compound; space group; case; theory; remark; binding energy of interstitial oxygen to the vacancy excluding ZPE (positive for attraction) [eV]; zero-point-corrected vacancy binding energy E_bind of interstitial O (ZPE from r2SCAN, positive when binding is favorable) [eV]
tantalum heminitride; P3̄1m; O bound to the N vacancy, minimum-energy V_N site, O neighbors: 6 Ta; PBEsol on rescaled r2SCAN geometries; not checked against measurements; 1.82; 1.82